First-principles data

a-InGaZnO$_{4}$ obtained at a quenching rate of 270 K ps⁻¹, O atom (neighbours Zn at 1.87 Å (which has 3 O), Ga at 1.94 Å (5 O), In at 2.18 Å (6 O), Ga at 2.20 Å (5 O); 2.79 Å from the defect) at an O vacancy (charge +2; the missing O was bonded to 1 Ga and 2 Zn; nearest metals Zn at 2.2 Å, Zn at 2.4 Å, Ga at 2.5 Å, Ga at 2.7 Å and Ga at 2.7 Å), 1 eV broadening, energy scale calibrated to ZnO's measured peak / r²SCAN with half a core hole (remark: not checked against measurements; a learned potential made the glass; includes a lasting rearrangement of the glass) / absolute height of the 1st of 3 peaks in the oxygen K-edge absorption spectrum 1.27 Mb / oxygen K-edge photoabsorption cross section at peak 2 of 3 0.92 Mb / photoabsorption cross-section σ at the 3rd of 3 O K-edge peaks 0.64 Mb
amorphous phase of In-Ga-Zn-O with 2:1:1 cation stoichiometry, O atom (of a hydroxyl; neighbours In at 2.12 Å (which has 6 O), In at 2.12 Å (6 O); H at 0.966 Å; 0.97 Å from the defect) at interstitial H (charge +1; as a hydroxyl; nearest metals In at 2.5 Å, In at 2.5 Å, Ga at 2.5 Å, Ga at 2.5 Å and In at 2.9 Å), 1 eV broadening, energy scale calibrated to ZnO's measured peak / r²SCAN with a full core hole (remark: not checked against measurements; a learned potential made the glass) / absolute height of the 1st of 3 peaks in the oxygen K-edge absorption spectrum 1.77 Mb / oxygen K-edge photoabsorption cross section at peak 2 of 3 0.86 Mb / photoabsorption cross-section σ at the 3rd of 3 O K-edge peaks 0.92 Mb
a-InZnO (In:Zn = 1:3), O atom (of a hydroxyl; neighbours Zn at 2.06 Å (which has 4 O), Zn at 2.07 Å (4 O), In at 2.18 Å (6 O); H at 0.979 Å; 0.98 Å from the defect) at interstitial H (charge +1; as a hydroxyl; nearest metals Zn at 2.3 Å, Zn at 2.5 Å, Zn at 2.5 Å, Zn at 2.5 Å and In at 2.6 Å), 1 eV broadening, energy scale calibrated to ZnO's measured peak / LAK with a full core hole on r²SCAN geometries (remark: not checked against measurements; a learned potential made the glass) / O K-edge peak absorption cross section (single peak) 1.34 Mb
amorphous phase of In-Ga-Zn-O with 3:1:1 cation stoichiometry, O atom (neighbours In at 2.12 Å (which has 4 O), In at 2.13 Å (4 O), In at 2.28 Å (6 O), In at 2.40 Å (6 O); 2.31 Å from the defect) at an O vacancy (charge +2; the missing O was bonded to 2 In and 2 Zn; nearest metals Zn at 2.1 Å, In at 2.2 Å, In at 2.4 Å, Zn at 3.1 Å and In at 3.8 Å), 1 eV broadening, energy scale calibrated to ZnO's measured peak / r²SCAN with half a core hole (remark: not checked against measurements; a learned potential made the glass) / absolute height of the 1st of 3 peaks in the oxygen K-edge absorption spectrum 1.17 Mb / oxygen K-edge photoabsorption cross section at peak 2 of 3 0.83 Mb / photoabsorption cross-section σ at the 3rd of 3 O K-edge peaks 0.90 Mb
a-InZnO (In:Zn = 5:1), O atom (neighbours In at 2.14 Å (which has 5 O), In at 2.14 Å (6 O), In at 2.23 Å (6 O), In at 2.30 Å (6 O)), defect-free, quenched sample 6, 1 eV broadening, energy scale calibrated to ZnO's measured peak / r²SCAN with half a core hole (remark: not checked against measurements; a learned potential made the glass) / absolute height of the 1st of 2 peaks in the oxygen K-edge absorption spectrum 1.21 Mb / oxygen K-edge photoabsorption cross section at peak 2 of 2 1.02 Mb
amorphous In-Ga-Zn oxide (In:Ga:Zn = 1:4:1), O atom (neighbours Ga at 1.84 Å (which has 4 O), Ga at 1.84 Å (4 O), Zn at 1.96 Å (5 O)), defect-free, quenched sample 6, rearranged to a lower form, 1 eV broadening, energy scale calibrated to ZnO's measured peak / r²SCAN with half a core hole (remark: not checked against measurements; a learned potential made the glass) / absolute height of the 1st of 3 peaks in the oxygen K-edge absorption spectrum 1.29 Mb / oxygen K-edge photoabsorption cross section at peak 2 of 3 1.21 Mb / photoabsorption cross-section σ at the 3rd of 3 O K-edge peaks 0.51 Mb
amorphous In-Ga-Zn oxide (In:Ga:Zn = 2:3:1), O atom (of a hydroxyl; neighbours Ga at 1.93 Å (which has 4 O), Ga at 2.17 Å (5 O); H at 0.971 Å; 0.97 Å from the defect) at interstitial H (charge +1; as a hydroxyl; nearest metals Ga at 2.4 Å, Ga at 2.7 Å, Ga at 2.7 Å, Ga at 3.4 Å and In at 3.5 Å), 1 eV broadening, energy scale calibrated to ZnO's measured peak / r²SCAN with a full core hole (remark: not checked against measurements; a learned potential made the glass) / absolute height of the 1st of 2 peaks in the oxygen K-edge absorption spectrum 2.03 Mb / oxygen K-edge photoabsorption cross section at peak 2 of 2 0.87 Mb
a-InZnO (In:Zn = 1:5), O atom (neighbours Zn at 1.99 Å (which has 4 O), Zn at 2.02 Å (4 O), Zn at 2.05 Å (4 O), Zn at 2.20 Å (4 O)), defect-free, quenched sample 5, 1 eV broadening, energy scale calibrated to ZnO's measured peak / r²SCAN with a full core hole (remark: not checked against measurements; a learned potential made the glass) / absolute height of the 1st of 3 peaks in the oxygen K-edge absorption spectrum 1.05 Mb / oxygen K-edge photoabsorption cross section at peak 2 of 3 1.09 Mb / photoabsorption cross-section σ at the 3rd of 3 O K-edge peaks 0.48 Mb
amorphous Ga-Zn oxide (Ga:Zn = 5:1), O atom (neighbours Ga at 1.94 Å (which has 3 O), Zn at 2.01 Å (4 O), Ga at 2.03 Å (4 O), Ga at 2.05 Å (5 O); 2.3 Å from the defect) at an O vacancy (charge 0; the missing O was bonded to 3 Ga; nearest metals Ga at 1.5 Å, Ga at 1.6 Å, Ga at 2.1 Å, Ga at 3.6 Å and Ga at 3.7 Å), 1 eV broadening, energy scale calibrated to ZnO's measured peak / r²SCAN with half a core hole (remark: not checked against measurements; a learned potential made the glass) / absolute height of the 1st of 4 peaks in the oxygen K-edge absorption spectrum 1.36 Mb / oxygen K-edge photoabsorption cross section at peak 2 of 4 0.91 Mb / photoabsorption cross-section σ at the 3rd of 4 O K-edge peaks 0.76 Mb / photoabsorption cross-section σ at O K-edge peak 4 of 4 0.83 Mb
amorphous Ga-Zn oxide (Ga:Zn = 1:5), O atom (neighbours Zn at 1.89 Å (which has 4 O), Zn at 1.97 Å (4 O), Zn at 2.01 Å (4 O), Zn at 2.06 Å (5 O)), defect-free, quenched sample 1, 1 eV broadening, energy scale calibrated to ZnO's measured peak / r²SCAN with a full core hole (remark: not checked against measurements; a learned potential made the glass) / absolute height of the 1st of 3 peaks in the oxygen K-edge absorption spectrum 0.97 Mb / oxygen K-edge photoabsorption cross section at peak 2 of 3 1.06 Mb / photoabsorption cross-section σ at the 3rd of 3 O K-edge peaks 0.43 Mb
amorphous phase of In-Ga-Zn-O with 1:1:2 cation stoichiometry, O atom (neighbours Zn at 1.89 Å (which has 4 O), Zn at 1.96 Å (4 O), In at 2.14 Å (5 O); 2.31 Å from the defect) at an O vacancy (charge +2; the missing O was bonded to 2 In and 2 Zn; nearest metals Zn at 2.3 Å, In at 2.3 Å, In at 2.3 Å, Zn at 2.8 Å and Zn at 3.2 Å), 1 eV broadening, energy scale calibrated to ZnO's measured peak / r²SCAN with a full core hole (remark: not checked against measurements; a learned potential made the glass) / absolute height of the 1st of 4 peaks in the oxygen K-edge absorption spectrum 1.00 Mb / oxygen K-edge photoabsorption cross section at peak 2 of 4 0.74 Mb / photoabsorption cross-section σ at the 3rd of 4 O K-edge peaks 0.48 Mb / photoabsorption cross-section σ at O K-edge peak 4 of 4 0.56 Mb
a-InGaO (In:Ga = 1:2), O atom (neighbours Ga at 1.98 Å (which has 5 O), In at 2.13 Å (5 O), Ga at 2.14 Å (6 O), In at 2.22 Å (6 O)), defect-free, quenched sample 2, 1 eV broadening, energy scale calibrated to ZnO's measured peak / r²SCAN with half a core hole (remark: not checked against measurements; a learned potential made the glass) / absolute height of the 1st of 2 peaks in the oxygen K-edge absorption spectrum 0.99 Mb / oxygen K-edge photoabsorption cross section at peak 2 of 2 1.14 Mb
amorphous In-Ga oxide (In:Ga = 1:1), O atom (neighbours Ga at 1.94 Å (which has 4 O), Ga at 1.95 Å (4 O), Ga at 2.17 Å (5 O), In at 2.25 Å (5 O)), defect-free, quenched sample 8, 1 eV broadening, energy scale calibrated to ZnO's measured peak / r²SCAN with half a core hole (remark: not checked against measurements; a learned potential made the glass) / absolute height of the 1st of 2 peaks in the oxygen K-edge absorption spectrum 1.52 Mb / oxygen K-edge photoabsorption cross section at peak 2 of 2 1.14 Mb
a-InGaO (In:Ga = 1:5), mean spectrum of 64 random O atoms, defect-free, 1 eV broadening, energy scale calibrated to ZnO's measured peak / r²SCAN with half a core hole (remark: not checked against measurements; a learned potential made the glass) / absolute height of the 1st of 2 peaks in the oxygen K-edge absorption spectrum 1.02 Mb / oxygen K-edge photoabsorption cross section at peak 2 of 2 0.92 Mb
a-GaZnO (Ga:Zn = 1:2), O atom (neighbours Zn at 1.90 Å (which has 4 O), Zn at 1.98 Å (4 O), Zn at 1.98 Å (4 O), Zn at 2.03 Å (4 O)), defect-free, quenched sample 4, 1 eV broadening, energy scale calibrated to ZnO's measured peak / r²SCAN with a full core hole (remark: not checked against measurements; a learned potential made the glass) / absolute height of the 1st of 3 peaks in the oxygen K-edge absorption spectrum 1.16 Mb / oxygen K-edge photoabsorption cross section at peak 2 of 3 0.47 Mb / photoabsorption cross-section σ at the 3rd of 3 O K-edge peaks 0.36 Mb
amorphous In-Ga oxide (In:Ga = 2:1), O atom (neighbours Ga at 1.88 Å (which has 5 O), In at 2.03 Å (4 O), In at 2.28 Å (6 O), In at 2.31 Å (6 O); 3.87 Å from the defect) at an O vacancy (charge +2; the missing O was bonded to 2 In and 1 Ga; nearest metals Ga at 2.0 Å, In at 2.0 Å, In at 2.5 Å, In at 3.4 Å and In at 3.4 Å), 1 eV broadening, energy scale calibrated to ZnO's measured peak / r²SCAN with half a core hole (remark: not checked against measurements; a learned potential made the glass) / absolute height of the 1st of 3 peaks in the oxygen K-edge absorption spectrum 0.82 Mb / oxygen K-edge photoabsorption cross section at peak 2 of 3 1.09 Mb / photoabsorption cross-section σ at the 3rd of 3 O K-edge peaks 0.86 Mb